DFT results

[r²SCAN] Ti2Co7 (space group Fmmm) (remark: doubtful): isotropic aggregate VP = 6.005 km s⁻¹, isotropic aggregate VS = 3.155 km s⁻¹, Debye temperature (elastic) = 459.1 K